First-principles data

formula, symmetry, system, method, work function Φ [eV]
PtNiGe2, "Pmc2_1, No. 26", "(0 1 0) slab, slab thickness = 12.1 Å", PBEsol, 4.6